Simulation summary

hafnia (HfO₂) (Pca2₁, orthorhombic), nitrogen incorporated on the oxygen sublattice (N_O), on the O site with 3 Hf neighbours at a mean 2.10 Å, net spin 1 μB at charge +4 and 0 μB at charge +3 by HISS (remark: it has rearranged away from the named sites; one charge is never the lowest (negative U); such barriers missed their lab check, and real ones can be far lower) → classical capture barrier from the configuration-coordinate curves (hole capture at charge +3) 0.00 eV, Marcus capture barrier (hole capture at charge +3) 0.00 eV